{"compound": "Cd₃ZnS₃Se (010) surface", "space_group": "Cm", "system": "10.2 Å slab", "method": "HSE", "calculated smallest direct gap [eV]": 2.701}
{"compound": "BaCdS₂ (001) surface", "space_group": "Pnma", "system": "13.8 Å slab", "method": "TASK", "calculated smallest direct gap [eV]": 3.357}